| crystal | symmetry | case | method | remark | result |
|---|---|---|---|---|---|
| Ba3Cu | Cmmm, orthorhombic | - | MACE-MPA-0 (machine-learned potential) | - | volume 53.4 Å³ per atom |
| Ca2CoPtN | P4/mmm, tetragonal | - | WC | - | density of states within about 0.2 eV of the Fermi level 0.452 states/eV per atom |
| Fe2Pt3Ni2 | Cm, monoclinic | -1% biaxial strain in the (010) plane | DFT-PBEsol | - | lattice constant a 8.613 Å; lattice constant b 2.695 Å; lattice constant c 7.708 Å; density 15.16 g/cm³; mean distance to the nearest neighbour 2.517 Å; shortest distance from Fe to its first shell of neighbours 2.436 Å |
| Pu | P63/m, hexagonal | - | DFT (LDA) | doubtful | density of states within about 0.4 eV of the Fermi level 3.030 states/eV per atom; spin polarisation near the Fermi level 42.79 %; largest spin moment on one atom 2.781 μB |